First-principles data

We ran MACE-MPA-0 (machine-learned potential) on a neutral O interstitial in MgCd2Zn4O7 [Cm] (42-atom cell, from the pure elements) (remark: doubtful) and found that its defect formation enthalpy ΔH<sub>f</sub> is 0.91 eV. We ran PET-OMat-S (machine-learned potential) on BaSr<sub>3</sub>CaZn [I4/mmm] and found that its shear sound speed (polycrystalline) is 1.670 km s⁻¹ and its Debye temperature derived from elastic moduli is 154.4 K. When the In<sub>Sn</sub> defect in Pb<sub>4</sub>SnSeTe<sub>4</sub> [R-3m] (1 out of 4) is calculated with r²SCAN+rVV10, the substitution energy is 0.06 eV. We ran r²SCAN on Ca substituting for La in LaPd5P [P4/mmm] (1 in 4) and found that its a-axis length is 4.055 Å, its c-axis lattice parameter is 7.182 Å, its ⟨d<sub>NN</sub>⟩ (dopant site, 12-fold coordination) is 2.929 Å and its volumetric strain based on volume per atom is -1.602 %. We ran GGA-PBEsol on a (101) slab of Li<sub>6</sub>S<sub>2</sub>Se [I4/mmm] (t<sub>film</sub> = 4.0 Å) and found that its ionization energy is 4.90 eV. We ran r²SCAN+rVV10 on Bi substituting for Se in ZnGa2Se4 [P-42m] (1 in 16) and found that its substitution energy is 2.32 eV. When a (11-20) slab of NiAgCu<sub>3</sub> [R3m] (t<sub>film</sub> = 7.8 Å) is calculated with PET-OMat-S (machine-learned potential), the surface energy γ is 1.36 J/m^2. When an ultrathin sheet of GeSbSe [C2/m] (thickness of 2 layers) is calculated with HSEsol, the computed E<sub>g</sub>^dir is 1.307 eV.